r2SCAN meta-GGA predicts that the (0001) surface of Ba6Sc2Ti4O17 (P63/mmc) has a surface energy of 0.84 J/m2. r2SCAN+rVV10 predicts that the (101) surface plane of W2Fe2GaSb (I-42d) (nonmagnetic calculation) has a surface energy of 2.90 J/m2. r2SCAN+rVV10 gives the (010) surface plane of SiSF2 (Amm2) a surface energy of 0.11 J/m2. r2SCAN+rVV10 predicts that the (111) surface plane of IrPtB (Pnma) has a surface energy of 2.08 J/m2.